Simulation summary

DFT-r2SCAN predicts that Li$_{i}$–Zn$_{Ga}$ in ZB gallium(III) arsenide (in the q = 0 charge state) has a mean QTAIM charge q(As) of 2 atoms 2.0 Å from the centre of the defect of -0.82 e, a mean QTAIM charge q(Ga) of 4 atoms 3.2 Å from the centre of the defect of 0.63 e, a mean QTAIM charge q(As) of 2 atoms 3.4 Å from the centre of the defect of -0.67 e, a mean QTAIM charge q(As) of 2 atoms 3.5 Å from the centre of the defect of -0.81 e, a Bader atomic charge at a single Ga site (distance to defect centre: 4.3 Å) of 0.63 e and a mean QTAIM charge q(Ga) of 3 atoms 5.1 Å from the centre of the defect of 0.67 e.